Calculated properties

## clean W(110) compared with amorphous TiO2 with an OH density of 4.1 nm⁻², initial uptake of tetrakis(dimethylamido)hafnium after the inhibitor 3-hexyne (100 Pa; a layer with a one-molecule gap in each cell wherever it stays), p_precursor = 10 Pa
transition-state theory on r²SCAN+rVV10 (no better than guessing on published processes) results
remark: this method missed its lab check on sticking probabilities; first steps on ideal surfaces, not a film's selectivity; one patch of a glass that a learned potential made; this approach missed its lab check on selectivity; uptake on TiO2 is rough; uptake on W(110) is rough
orders of magnitude by which uptake on W(110) is faster than on TiO2 at 150 °C: -5.3
orders of magnitude by which uptake on W(110) is faster than on TiO2 at 250 °C: -8.1
orders of magnitude by which uptake on W(110) is faster than on TiO2 at 350 °C: -8.4